{"compound": "bare W(110)", "system": "one impact of a neutral 15 eV Ar atom, incident along the normal, on a line that passes 0.87 Å from W at the top and 0.84 Å from W 2.1 Å below the top, slab at 0 K, at the moment of the greatest force on the projectile", "method": "r2SCAN", "remark": "not checked against measurements; one trajectory, not a mean", "P.E. w.r.t. the resting slab and a non-interacting projectile [eV]": 10.88}